DFT results

At the rev-vdW-DF2 level, the band of the skeletal bend at C bonded to four Si (mixed with the C-Si stretch of SiH3 bonded to C; one mode per cell) at the reacting site after the step SiH4(g) → SiH3* + H* (at the two atoms of one dimer (bare Si and bare C)) on clean Si(001)-(2×1) surface (2.4 nm² cell) (remark: not checked against measurements; the product may have lower forms) shows a surface-normal component of the infrared intensity per cell of 0.9 km/mol.
At the PBEsol level, the band of the bend of SiH bonded to three O (mixed with the motion of the slab's own bonds; 16 modes per cell) on α-cristobalite SiO2(101) with 4.9 Si-H per nm² (1.6 nm² cell) (remark: not checked against measurements) shows a surface-normal component of the infrared intensity per cell of 48 km/mol.